Computed values

compound  theory  remark  activation energy for migration of the Ta interstitial or interstitialcy along [0001] [eV]  activation energy for migration of the Ta interstitial or interstitialcy along [5-720] [eV]
Ta diffusion along the Σ13 (31-40)[0001] symmetric tilt grain boundary in hcp Ru  GGA-PBEsol  the same calculation in r2SCAN missed its lab check; may depend on the cell's width  1.70  2.06